First-principles data

At the DFT (r2SCAN) level, CoRuIr in Imm2, No. 44 shows a Co spin moment magnitude (with SOC) of 1.64 μ_B, a Ru spin moment magnitude (with SOC) of 0.12 μ_B and a total spin moment (SOC included) of 1.39 μB per formula unit.

At the DFT (r2SCAN) level, FeRh₄Ir in Pmmm, No. 47 shows a Fe spin moment magnitude (with SOC) of 3.27 μ_B.